DFT results

r2SCAN+rVV10 gives kawazulite (Bi2Te2Se) (T = 600 K) a lattice thermal conductivity along the a axis of 1.2 W/(m·K) and a phonon thermal conductivity along b of 1.2 W/(m·K).

r2SCAN gives HfTi2Pd4Sb4 (#121) (T = 300 K) a lattice thermal conductivity κL of 8.3 W/(m·K), a lattice thermal conductivity without isotope scattering of 8.4 W/(m·K), a lattice thermal conductivity at a grain size of 100 nm of 4.0 W/(m·K), a phonon thermal diffusivity of 4.6 mm²/s, an isochoric heat capacity per unit volume of 1.82 MJ/(m³ K) and an anharmonic phonon line width in % of frequency (heat-capacity-weighted average) of 0.56.

r2SCAN+U predicts that Ba4Co6F19 (C2) (at 300 K) has a lattice thermal conductivity along the a axis of 2.0 W/(m·K), a phonon thermal conductivity along b of 1.7 W/(m·K) and a lattice thermal conductivity along the c axis of 2.0 W/(m·K).

r2SCAN predicts that BaCa(HPO4)2 (#14) (T = 300 K) has a lattice thermal conductivity along the a axis of 1.0 W/(m·K), a phonon thermal conductivity along b of 1.6 W/(m·K) and a lattice thermal conductivity along the c axis of 1.2 W/(m·K).

r2SCAN predicts that γ0-Li2ZnSiO4 (T = 600 K) has a lattice thermal conductivity κL of 4.5 W/(m·K), a lattice thermal conductivity without isotope scattering of 4.6 W/(m·K), a lattice thermal conductivity at a grain size of 100 nm of 3.3 W/(m·K), a phonon thermal diffusivity of 1.3 mm²/s, an isochoric heat capacity per unit volume of 3.55 MJ/(m³ K) and an anharmonic phonon line width in % of frequency (heat-capacity-weighted average) of 4.2.

r2SCAN+rVV10 gives FrAuSiS3 (#12) (T = 600 K) a lattice thermal conductivity κL of 0.42 W/(m·K), a lattice thermal conductivity without isotope scattering of 0.42 W/(m·K), a lattice thermal conductivity at a grain size of 100 nm of 0.39 W/(m·K), a phonon thermal diffusivity of 0.30 mm²/s, an isochoric heat capacity per unit volume of 1.40 MJ/(m³ K) and an anharmonic phonon line width in % of frequency (heat-capacity-weighted average) of 6.3.

r2SCAN gives orthorhombic Gd2TiO5 (T = 300 K) a lattice thermal conductivity along the a axis of 5.2 W/(m·K), a phonon thermal conductivity along b of 9.4 W/(m·K) and a lattice thermal conductivity along the c axis of 5.5 W/(m·K).

r2SCAN gives Pr2O2S (#164) (T = 300 K) a lattice thermal conductivity κL of 14 W/(m·K), a lattice thermal conductivity without isotope scattering of 14 W/(m·K), a lattice thermal conductivity at a grain size of 100 nm of 7.6 W/(m·K), a phonon thermal diffusivity of 7.5 mm²/s, an isochoric heat capacity per unit volume of 1.87 MJ/(m³ K) and an anharmonic phonon line width in % of frequency (heat-capacity-weighted average) of 1.2.